r2SCAN+rVV10 gives orthorhombic SbNS2Cl6 [Immm] a density of 2.72 g/cm^3.

r²SCAN gives C14 Laves phase TiFe2 [P63/mmc] an imaginary part of the interband dielectric function at 3 eV of 18 and an imaginary part of the interband dielectric function at 5 eV of 7.1.

r2SCAN+rVV10 predicts that monoclinic Cs3LaSm2Te6 [C2/m] has a first-neighbor distance r(Sm–Te) of 3.16 Å, a first-neighbor distance r(La–Te) of 3.23 Å and a first-neighbor distance r(Cs–Te) of 3.76 Å.

r2SCAN shifted to the HSE06 gap + spin-orbit coupling gives Cs2KAt3 [P-3m1] a refractive index at 589 nm (E ⊥ c) of 1.89 and a refractive index at 589 nm for light polarized along c of 1.90.

r²SCAN predicts that rhombohedral SrLa3Ir8 [R3m] (remark: metallic, and in good metals electrons carry most of the heat) has a Pugh's ratio B/G of 3.14, a P-wave velocity V_P of 4.15 km s⁻¹, a shear wave velocity of 1.96 km s⁻¹, an average sound velocity of 2.21 km s⁻¹, a characteristic Debye temperature Θ of 246 K and a minimum lattice thermal conductivity of 0.63 W m⁻¹ K⁻¹.

HSE06 predicts that CeCm3N4 [Cmmm] has a calculated energy band gap of 0.0 eV.

r²SCAN predicts that monoclinic Li2Cd5O5 [C2/m] has an E_f of -1.3 eV atom⁻¹.

r2SCAN+rVV10 gives monoclinic CsAuBr4 [P21/c] an average volume per atom of 35 A^3/atom.

r²SCAN gives monoclinic Na2Cr2SnS6 [C2/m] a magnitude of the Cr quadrupole coupling constant of 1.50 MHz, a max. NQR freq. (Cr) of 0.755 MHz, an electric field gradient V_zz at Sn of -4.51 ×10²¹ V/m² and a tin electric field gradient (EFG) asymmetry parameter of 0.36.

r²SCAN predicts that orthorhombic MgPd8Al2 [Immm] has a first-neighbor distance r(Pd–Al) of 2.55 Å, a first-neighbor distance r(Mg–Pd) of 2.66 Å and a distance between nearest palladium atoms of 2.66 Å.

r²SCAN predicts that Co7Pd [Fm-3m] has a plasma energy ħω_p of 6.56 eV, a v_F,rms of 4.91 ×10⁵ m/s, a figure of merit ρ_0λ of 8.28 ×10⁻¹⁶ Ω m² and a transport spin polarisation of 63 %.

r²SCAN predicts that hexagonal Y10Ge3Te3 [P-62m] has a N_4d(E_F) of Y in states/(eV·Y atom) of 0.75, a N_4s(E_F) of Ge in states/(eV·Ge atom) of 0.006, a N_4p(E_F) of Ge in states/(eV·Ge atom) of 0.093, a N_5s(E_F) of Te in states/(eV·Te atom) of 0.009 and a N_5p(E_F) of Te in states/(eV·Te atom) of 0.060.

r²SCAN predicts that monoclinic BiCuO3 [P21/c] has a Pugh's ratio B/G of 1.44, a P-wave velocity V_P of 3.40 km s⁻¹, a shear wave velocity of 2.04 km s⁻¹, an average sound velocity of 2.26 km s⁻¹, a characteristic Debye temperature Θ of 282 K and a minimum lattice thermal conductivity of 0.73 W m⁻¹ K⁻¹.

r2SCAN+rVV10 gives triclinic C18H15ClN4O2 [P-1] an avg. Bader charge (C) of 0.20 e, an avg. Bader charge (H) of 0.23 e, an avg. Bader charge (O) of -1.24 e, an avg. Bader charge (N) of -0.93 e and an avg. Bader charge (Cl) of -0.76 e.

r²SCAN gives MgAg5Al2 [I4/mmm] an absorption cross section per unit volume of a small sphere in water from 400 to 700 nm of 15 μm²/μm³ and an absorption cross section per unit volume of a small sphere in water from 700 to 1350 nm of 4.9 μm²/μm³.

r2SCAN+rVV10 gives triclinic C14H13NO3S [P-1] a bulk modulus of 12 GPa.

r2SCAN+rVV10 gives Ac4B4Br5 [C2/m] a CIELAB lightness L* of 56, an a* (CIELAB colour) of -4, a b* (CIELAB color) of -2 and a metric chroma C*_ab of 4.

HSE06 gives monoclinic CaAc2VO6 [P21/c] a largest unsigned sphere-projected magnetic moment among vanadium sites of 0.78 Bohr magnetons.

r2SCAN + spin-orbit coupling gives cubic MgNbCo2 [Fm-3m] a magnetic anisotropy constant K of -0.84 MJ/m³ and a magnetocrystalline anisotropy energy of -0.15 meV per magnetic atom.

r²SCAN gives monoclinic Y4In5Ga2 [P2/m] an imaginary part of the interband dielectric function at 3 eV of 17 and an imaginary part of the interband dielectric function at 5 eV of 6.3.

r²SCAN predicts that orthorhombic SrPtZn [Pnma] has a 450 nm reflectance of 47 %, a 550 nm reflectance of 57 %, a 633 nm reflectance of 51 % and a 650 nm reflectance of 50 %.

r2SCAN+rVV10 gives Sm2(C4O4)3·4H2O [P21/c] a CB effective mass m_n* within the layers of 1.8 m_e, a conduction-band density-of-states effective mass of 4.8 m_e, an effective density of states for electrons at T = 300 K of 2.6e+20 cm^-3, an energy separation between the two lowest conduction bands of 0.00 eV, an effective hole mass of 14 m_e and a hole eff. mass (in-plane) of 15 m_e.

r2SCAN+rVV10 gives orthorhombic Sr3TlBi2 [Immm] a first-neighbor distance r(Sr–Bi) of 3.40 Å and a first-neighbor distance r(Sr–Tl) of 3.45 Å.

r²SCAN gives monoclinic YAu3Zn9 [C2/m] an electronic density of states at the Fermi level N(E_F) of 0.35 per eV per atom.